Computed values

Formula & Case & Functional & Remark & I$_{IR}$ per cell (E ⊥ surface) [km/mol] \\
\hline
(101)-oriented alpha-cristobalite SiO$_{2}$ with 4.9 Q3 Si-OH surface sites per nm² & band of the torsion of SH bonded to Mo (mixed with the Mo-S stretch of SH bonded to Mo; one mode per cell) at the reacting site after the step O-MoOCl3* + H2S → O-MoOCl2(SH)* + HCl (earlier: MoOCl4 binds at O-H and loses Cl as HCl), 1.6 nm² cell & PBEsol & not checked against measurements; the product may have lower forms; less sure, as it couples to atoms that were held & 0.0 \\